Calculated properties

gaseous NbO2, name: niobium dioxide by binary-encounter-Bethe (BEB) theory on G0W0 levels//ωB97X-D3(BJ) (remark: not checked against measurements) -> total electron-impact ionization cross section at 8 eV 0.0159 Å², total electron-impact ionization cross section at 10 eV 0.292 Å², total electron-impact ionization cross section at 12 eV 0.653 Å², total electron-impact ionization cross section at 15 eV 1.82 Å², total electron-impact ionization cross section at 20 eV 3.68 Å², total electron-impact ionization cross section at 30 eV 5.97 Å²
gaseous MgCp2(NH3), name: amminebis(cyclopentadienyl)magnesium by binary-encounter-Bethe (BEB) theory on G0W0 levels//ωB97X-D3(BJ) (remark: not checked against measurements) -> total electron-impact ionization cross section at 8 eV 0.179 Å², total electron-impact ionization cross section at 10 eV 1.92 Å², total electron-impact ionization cross section at 12 eV 3.69 Å², total electron-impact ionization cross section at 15 eV 7.52 Å², total electron-impact ionization cross section at 20 eV 14.1 Å², total electron-impact ionization cross section at 30 eV 23.6 Å²
gaseous Ge(dmamp)2, name: bis(1-dimethylamino-2-methyl-2-propoxo)germanium by binary-encounter-Bethe (BEB) theory on G0W0 levels//ωB97X-D3(BJ) (remark: not checked against measurements) -> total electron-impact ionization cross section at 8 eV 0.161 Å², total electron-impact ionization cross section at 10 eV 1.04 Å², total electron-impact ionization cross section at 12 eV 2.75 Å², total electron-impact ionization cross section at 15 eV 7.48 Å², total electron-impact ionization cross section at 20 eV 18.1 Å², total electron-impact ionization cross section at 30 eV 33.4 Å²
gaseous FeBr(CO)2, name: bromodicarbonyliron by binary-encounter-Bethe (BEB) theory on G0W0 levels//ωB97X-D3(BJ) (remark: not checked against measurements; a ground state's spin is unsure) -> total electron-impact ionization cross section at 8 eV 0.00268 Å², total electron-impact ionization cross section at 10 eV 0.275 Å², total electron-impact ionization cross section at 12 eV 1.26 Å², total electron-impact ionization cross section at 15 eV 2.81 Å², total electron-impact ionization cross section at 20 eV 5.28 Å², total electron-impact ionization cross section at 30 eV 9.33 Å²
gaseous Nb(NH2)4, name: tetraamidoniobium by binary-encounter-Bethe (BEB) theory on G0W0 levels//ωB97X-D3(BJ) (remark: not checked against measurements) -> total electron-impact ionization cross section at 8 eV 0.265 Å², total electron-impact ionization cross section at 10 eV 0.897 Å², total electron-impact ionization cross section at 12 eV 2.18 Å², total electron-impact ionization cross section at 15 eV 4.48 Å², total electron-impact ionization cross section at 20 eV 8.38 Å², total electron-impact ionization cross section at 30 eV 13.4 Å²
gaseous Hf(NMe2)3(OiPr), name: tris(dimethylamido)(isopropoxo)hafnium by binary-encounter-Bethe (BEB) theory on G0W0 levels//ωB97X-D3(BJ) (remark: not checked against measurements) -> total electron-impact ionization cross section at 8 eV 0.00432 Å², total electron-impact ionization cross section at 10 eV 1.09 Å², total electron-impact ionization cross section at 12 eV 2.82 Å², total electron-impact ionization cross section at 15 eV 6.83 Å², total electron-impact ionization cross section at 20 eV 16.2 Å², total electron-impact ionization cross section at 30 eV 29.4 Å²
gaseous CoMe, name: methylcobalt by binary-encounter-Bethe (BEB) theory on G0W0 levels//ωB97X-D3(BJ) (remark: not checked against measurements) -> total electron-impact ionization cross section at 8 eV 0.0602 Å², total electron-impact ionization cross section at 10 eV 0.392 Å², total electron-impact ionization cross section at 12 eV 0.937 Å², total electron-impact ionization cross section at 15 eV 1.91 Å², total electron-impact ionization cross section at 20 eV 3.51 Å², total electron-impact ionization cross section at 30 eV 5.67 Å²